Compound, Space group, System, Theory, Remark, Result
In5Al3As4Sb4, R3m, "Se substituting for Sb (site 4 of 4), 1 in 12", HSE06 hybrid DFT, -, calculated ε(lowest unoccupied) − ε(highest occupied) 0.000 eV
Ga6Al2AsSb7, P3m1, "neutral Al vacancy (site 2 of 2), 48-atom cell", HSE12s, "doubtful: the moment doesn't fit the electron count, so bands are partly filled on this k-mesh", calculated ε(lowest unoccupied) − ε(highest occupied) 0.000 eV; total magnetization of the cell 1.431 μB; highest spin moment of any atom 0.134 μB
CdSe, Fm-3m, -, WC, -, calculated ε(lowest unoccupied) − ε(highest occupied) 0.000 eV
monoclinic indium gallium aluminum arsenide InGaAl₄As₆, #6, "neutral Ga(As) defect (site 5 of 6), 24-atom cell", DFT (PBEsol), -, calculated ε(lowest unoccupied) − ε(highest occupied) 0.000 eV